First-principles data

| Compound | Case | Method | Remark | Result |
|---|---|---|---|---|
| substrate-free ZrO₂ film 6 cation layers thick, cut parallel to the (101) plane of the tetragonal P42/nmc crystal | indexed on a 3.6 × 3.6 × 5.2 Å cell, bare, doped with 1 Ce for Zr per 45 Å² cell, dopants in the outermost cation layer | r2SCAN on r2SCAN+rVV10 geometries | not checked against measurements | Ce solution energy with fluorite CeO₂ as the Ce source and monoclinic ZrO₂ as the sink -0.651 eV per Ce; dopant-induced shift in the vacuum-level step ΔE_vac (dopant side minus far side) -0.35 eV |
| free-standing HfO₂ slab (parent phase: monoclinic P21/c, orientation: (001), cation layers: 6) | 2×1 cell, bare, doped with 1 Ce for Hf per 53 Å² cell, dopants in the second cation layer | r2SCAN+rVV10 | not checked against measurements | Ce solution energy with fluorite CeO₂ as the Ce source and monoclinic HfO₂ as the sink 0.740 eV per Ce; dopant-induced shift in the vacuum-level step ΔE_vac (dopant side minus far side) -0.02 eV |